DFT results

r2SCAN+rVV10 predicts that the band of the C-O stretch of CO bonded to W (the lower in wavenumber of 2 such; 2 modes per cell) at the reacting site before the step W(CO)5* → W(CO)4* + CO* (earlier: W(CO)6 dissociates at its bond to CO) on bare Ru(0001) surface (1.0 nm² cell) (remark: not checked against measurements) has an IIR per cell (E ⊥ surface) of 23 km/mol. r2SCAN meta-GGA gives Sc on Al's site in zinc-blende AlP (F-43m) a nearest-neighbour distance dNN of Sc (neighbour: P), charge 0 of 2.51 Å and an off-center displacement of Sc (charge state 0) of 0.09 Å. PBEsol on rescaled r2SCAN geometries gives a free-standing 0.62 nm thick (110) film of Al2Sc (Fd-3m) (5 atomic layers, both faces Al-terminated, 300 K, current along [1-10]) (remark: not checked against measurements; functionals differ widely on its moments) a ballistic-limit G/W of 4.99 G₀/nm, a ballistic conductance per unit area of 0.622 ×10¹⁵ S/m², a ballistic G/A as a fraction of the bulk value of 1.14 and an electrical conductivity normalized to the bulk value for the same constant relaxation time of 1.08. rev-vdW-DF2 gives Mg_6 on Si(100)-(2×1) fully terminated by H at one H per dimer atom (lowest form found, unreacted with the surface) (remark: the same calculation in r2SCAN+rVV10 missed its lab check; includes a change of depth between the clusters; a larger cell may hold a lower, longer shape; rests on an intact structure that is metastable against reacting with the surface) an energy to split into supported clusters of 4 and 2 atoms of 0.60 eV and an energy to split into supported clusters of 3 and 3 atoms of 0.51 eV.